1. Pt (space group P63/mmc): r2SCAN meta-GGA density 21.12 g/cm^3, mean nearest-neighbour (NN) spacing 2.761 Å, cell parameter a 2.761 Å, lattice parameter c 9.294 Å, minimum distance from Pt to any other atom 2.761 Å; vs experiment: Pt (native platinum, Fm-3m): density = 21.45 g/cm³
2. HfPt2Zr3 (space group P4mm): r2SCAN meta-GGA density 11.79 g/cm^3, mean nearest-neighbour (NN) spacing 2.881 Å, cell parameter a 3.355 Å, lattice parameter c 10.54 Å, average distance from the Pt site to its 12 nearest neighbors 3.043 Å
3. Mo3W (space group Fm-3m): r2SCAN meta-GGA density 12.47 g/cm^3, mean nearest-neighbour (NN) spacing 2.733 Å, cell parameter a 6.311 Å, average distance from the Mo site to its 8 nearest neighbors 2.733 Å
4. ZnCd3SSe2Te (space group P1): GGA-PBEsol density 5.531 g/cm^3, mean nearest-neighbour (NN) spacing 2.482 Å, cell parameter a 6.009 Å, cell parameter along the b axis 6.016 Å, lattice parameter c 7.316 Å, average distance between Zn and its 4 nearest neighbours 2.467 Å
5. K3NbO4 (space group Imm2): r2SCAN meta-GGA density 2.525 g/cm^3, mean nearest-neighbour (NN) spacing 2.099 Å, cell parameter a 6.308 Å, cell parameter along the b axis 8.489 Å, lattice parameter c 6.736 Å, mean radius of the first coordination shell around the potassium site 2.660 Å
6. Ge2PbSeTe2 (space group P3m1): r²SCAN+rVV10 density 6.780 g/cm^3, mean nearest-neighbour (NN) spacing 2.856 Å, cell parameter a 4.216 Å, lattice parameter c 10.92 Å, average distance from the Pb site to its 3 nearest neighbors 2.887 Å
7. V3Re5 (space group P4/mmm): r2SCAN meta-GGA density 16.02 g/cm^3, mean nearest-neighbour (NN) spacing 2.613 Å, cell parameter a 3.036 Å, lattice parameter c 12.19 Å, average distance from the Re site to its 8 nearest neighbors 2.644 Å
8. At2KNaO6 (space group R3): HSE06 hybrid DFT density 5.856 g/cm^3, mean nearest-neighbour (NN) spacing 2.075 Å, cell parameter a 6.020 Å, lattice parameter c 15.67 Å, average distance between K and its 12 nearest neighbours 3.120 Å, average distance between Na and its 12 nearest neighbours 3.064 Å
9. Cd2MgTe6Zn3 (space group P1): GGA-PBEsol density 5.446 g/cm^3, mean nearest-neighbour (NN) spacing 2.670 Å, cell parameter a 7.675 Å, cell parameter along the b axis 7.677 Å, lattice parameter c 7.678 Å, average distance between Zn and its 4 nearest neighbours 2.642 Å
10. La2PtSe (space group R-3m): r2SCAN meta-GGA density 7.995 g/cm^3, mean nearest-neighbour (NN) spacing 3.020 Å, cell parameter a 4.215 Å, lattice parameter c 22.35 Å, average distance from the Pt site to its 6 nearest neighbors 2.974 Å
11. strontium hafnium oxide (space group Cmcm): HSE06 hybrid DFT density 7.725 g/cm^3, mean nearest-neighbour (NN) spacing 2.171 Å, cell parameter a 3.208 Å, cell parameter along the b axis 10.83 Å, lattice parameter c 7.771 Å, average distance from the Sr site to its 8 nearest neighbors 2.621 Å; vs experiment: SrHfO3 (perovskite): density = 7.74 g/cm³ (from unit-cell volume)
12. P2VW (space group Imm2): r2SCAN meta-GGA density 8.913 g/cm^3, mean nearest-neighbour (NN) spacing 2.411 Å, cell parameter a 3.185 Å, cell parameter along the b axis 3.194 Å, lattice parameter c 10.87 Å, average distance from the W site to its 6 nearest neighbors 2.453 Å